DFT results

ZnCd6Sb2Te4 (001) [P21/c] was studied in r²SCAN+rVV10, where its ionization energy equals 4.8 eV.
Within DFT (r2SCAN), the (10-10) face of thallium(I) orthovanadate (Tl3VO4) [P63] is found to have an ionization energy of 5.5 eV.